{"formula": "orthorhombic Ta2N3", "sg": "Immm", "xc": "r2SCAN", "crystallographic density Dx [g/cm³]": 11.19, "E_coh per atom [eV per atom]": 7.31, "electronic DOS g(EF) [per eV per atom]": 0.267}
{"formula": "monoclinic LaNbF7", "sg": "P21", "xc": "r2SCAN+rVV10", "ΔEf [eV per atom]": -3.80}
{"formula": "tetragonal YMnTe3", "sg": "P4/nmm", "xc": "r2SCAN+rVV10", "ΔEf [eV per atom]": -1.04}
{"formula": "monoclinic HfZr2N4", "sg": "C2/m", "xc": "r2SCAN", "average volume per atom [Å^3/atom]": 13.4}